DFT results

We ran DFT-PBEsol on Fe3Co3PtNi5 [Pm] (uniaxially strained by +1.2% along [001]) and found that its total magnetic moment per atom is 1.36 μB/atom.
When Fe2AsI [P-6m2] (in the Fe2AsBr lattice) is calculated with DFT-PBE, the total magnetic moment per atom is 0.86 μB/atom.
When WTi2VO8 [C222] (uniaxially strained by +1.2% along [010]) is calculated with DFT-PBEsol, the total magnetic moment per atom is 0.21 μB/atom.
We ran PBEsol+U on K2MnF4 [I4/mmm] (-1.5% uniaxial strain along [110]) and found that its total magnetic moment per atom is 0.00 μB/atom.
Measurements on NiCr2O4 (Fd-3m) find a saturation moment per atom of 0.0471 μB (spinel, 4 K). We ran BLYP on spinel nickel chromite [Fd-3m] and found that its total magnetic moment per atom is 0.57 μB/atom.
We ran DFT-PBE on TaNbMo2Co8 [P3m1] (remark: doubtful) and found that its total magnetic moment per atom is 0.21 μB/atom.
We ran PBE+U on Gd2CoC4 [Ibam] and found that its total magnetic moment per atom is 2.09 μB/atom.
We ran DFT-PBEsol on WMn [Pm-3m] (remark: not the ground state; doubtful) and found that its total magnetic moment per atom is 0.29 μB/atom.
We ran DFT-r2SCAN on NiIn2O4 [C2] and found that its total magnetic moment per atom is 0.00 μB/atom.
We ran DFT-r2SCAN on chromium niobate (CrNbO4) [I-4m2] (under biaxial strain of +3% in the (001) plane) and found that its total magnetic moment per atom is 0.50 μB/atom.
When Sb2FeGaO6 [R3] is calculated with PBEsol+U, the total magnetic moment per atom is 0.50 μB/atom.
When Li4CoCuIn2 [R3m] is calculated with DFT-PBEsol, the total magnetic moment per atom is 0.03 μB/atom.
When EuLaCo2Ge4 [Immm] is calculated with PBE+U, the total magnetic moment per atom is 0.85 μB/atom.
We ran optB86b-vdW+U on MnHg2Te3 [Cm] (applied [010]–[001] shear of +1.5%) and found that its total magnetic moment per atom is 0.00 μB/atom.
When CrTaNb4N6 [P3m1] (in the TiTaNb4N6 lattice) is calculated with DFT-PBE, the total magnetic moment per atom is 0.06 μB/atom.
We ran PBE+U on EuPdGe2 [Immm] and found that its total magnetic moment per atom is 1.77 μB/atom.